First-principles data

Calculations on Al incorporated on the Ta sublattice in AlB2-type tantalum diboride [P6/mmm] (25% Al doping) with r²SCAN yield a D(E) averaged from about 0.4 eV below to about 0.4 eV above E_F of 0.260 states/eV per atom.

Calculations on S substituting for Cl in a sheet of WO2Cl2 (12.5% S) with HSE06 (remark: doubtful) yield a valence band maximum below the vacuum level of 7.77 eV.

With r²SCAN, we obtain for Rh4VTi3 [I4/mmm] a V/N of 14.6 A^3/atom.

Calculations on a neutral Rh antisite on the Ti site in GaRhIrTi [I-4m2] (32-atom simulation cell, with respect to the elemental phases) with PET-MAD-S 1.6 (machine-learned potential) yield an energy of formation of 2.10 eV.

With SevenNet-l3i5 (machine-learned potential), we obtain for Ti substituting for Mn in YMnCrSi2 [I-4m2] (1 in 5) a substitution energy of -0.15 eV.

Calculations on Ga3Ru2Ca(110) [Cmcm] (6.0 Å slab) with HSE06 yield a D(E) averaged from about 0.2 eV below to about 0.2 eV above E_F of 0.529 states/eV per atom.

Calculations on Sc3CP [Cmcm] with PET-OMAD-S (machine-learned potential) yield a Voigt–Reuss–Hill shear modulus of 76.26 GPa, a Hill-averaged Young's modulus of 184.5 GPa, a ν_VRH of 0.210, an isotropic aggregate V_P of 7.517 km s⁻¹, a v_t (polycrystal) of 4.557 km s⁻¹ and a Debye temperature derived from elastic moduli of 594.0 K.

With rVV10, we obtain for AgBrCl [Cm] a formation energy per atom of -0.52 eV per atom.

With GGA-PBEsol, we obtain for Pb6S2TeSe3 [C2] (remark: doubtful: the gap is so narrow that the bands may be inverted) a m_h* (harmonic average over directions) of 0.096 m0.

With GGA-PBEsol, we obtain for ordered Na0.5Li0.5BeP(11-20) [P-3m1] (3.6 Å slab) a surface energy γ of 0.68 J m-2.

With OFR2, we obtain for Te incorporated on the Bi sublattice in Bi2AgIrO8 [P2/m] (site fraction 1/4) a D(E) averaged from about 0.4 eV below to about 0.4 eV above E_F of 0.430 states/eV per atom.

With r²SCAN, we obtain for Sr incorporated on the Ba sublattice in Cd2Ba [Imma] (site fraction 1/8) a substitution energy of 0.04 eV.

With GGA-PBEsol, we obtain for Te incorporated on the Sn sublattice in inverse perovskite SnCa3O (site fraction 1/7) a substitution energy of 0.25 eV.

Calculations on a neutral As vacancy in Pd2AsSe [P21/c] (32-atom cell, from the pure elements) with PET-MAD-S 1.6 (machine-learned potential) yield an energy of formation of 0.87 eV.

Calculations on BiCaLi(100) [Pnma] (15.4 Å slab) with r²SCAN+D3(BJ)-ATM yield a surface energy γ of 1.03 J m-2.

With revPBE0, we obtain for Hf incorporated on the Sn sublattice in copper zinc tin sulfide [I-42m] (20% Hf doping) a computed largest spacing between adjacent energy levels near the Fermi level of 2.250 eV and a computed E_gap (HOMO-LUMO) of 2.250 eV.